DFT results

Within DFT-r2SCAN, tungsten diffusion along the [-111]-tilt Σ13 (431) symmetric grain boundary in bcc Mo (remark: this method missed its lab check) is found to have a W_Mo–V_Mo pair migration barrier along [-111] of 1.17 eV, a W_Mo–V_Mo pair migration barrier along [2-57] of 1.17 eV, an activation energy for migration of the W interstitial or interstitialcy along [-111] of 1.29 eV and an activation energy for migration of the W interstitial or interstitialcy along [2-57] of 1.29 eV.